DFT results

Calculations on the O-decorated V_As near the interface between Al2O3 and cation-terminated In0.5Ga0.5As(001) (2.0 Å into the In0.5Ga0.5As from interface 1, the upper cation-terminated (001) face of In0.5Ga0.5As against Al2O3) with HSE06 (remark: one site in one model; shallow levels aren't counted; includes a wider rearrangement of the stack) yield an equilibrium defect charge state across the full band gap of In0.5Ga0.5As of 1 e.